Calculated properties

## TaMoN(110) surface in P4/nmm, #129, 10.8 Å slab
HSE06 results
work function Φ: 3.75 eV

## Mg2Rh, thin film exposing the (110) face, around 11 angstroms thick, outermost magnesium swapped out for aluminum
PBEsol results
work function Φ: 4.68 eV

## Hf2ZrCo3(110) surface in P4/mmm, #123, 6.6 Å slab
PBEsol results
work function Φ: 4.04 eV

## TaRu2Ge, thin film exposing the (100) face, ≈8-Å-thick layer, indices in the ordered crystal's lattice basis
PBEsol results
work function Φ: 4.59 eV

## RhPtGe2(010) surface in Pmn2_1, #31, 11.1 Å slab
HSE06 results
work function Φ: 4.71 eV

## TiIrAl2(100) surface in I-4m2, #119, 7.8 Å slab
vdW-DF-cx results
work function Φ: 4.04 eV

## SrTl3, (111) film, about 8 Å thick, with Ba for the outermost Sr
PBEsol results
work function Φ: 2.88 eV

## LaRu(11-20) surface in P6_3/mmc, #194, 9.7 Å slab
PBEsol results
work function Φ: 2.85 eV